crystal; space group; functional; remark; result
ScMgSe2I; I-4m2; PBEsol; -; "directional harmonic mean hole mass ⟨1/m_h*⟩⁻¹ 1.210 m_e; Hill shear modulus 12.46 GPa; Young's modulus (Voigt–Reuss–Hill average) 34.15 GPa; elastic constant C11 53.16 GPa; elastic constant C12 29.36 GPa"
PbRb3CsCl6; R-3c; PBE; doubtful; directional harmonic mean hole mass ⟨1/m_h*⟩⁻¹ 3.229 m_e
ordered AlSb0.75As0.25; P-43m; WC; -; directional harmonic mean hole mass ⟨1/m_h*⟩⁻¹ 0.160 m_e
MgSn3O4; P-1; LDA+U; -; directional harmonic mean hole mass ⟨1/m_h*⟩⁻¹ 1.085 m_e